DFT results

non-crystalline Ga-Zn oxide of metal composition Ga:Zn = 1:1, O atom (bonded to 3 Zn at 1.90 to 1.95 Å), quenched sample no. 5, free of defects
functional: r2SCAN
remark: such values missed their lab check; a learned potential made the glass
C_Q(¹⁷O): 2.61 MHz
η (EFG): 0.66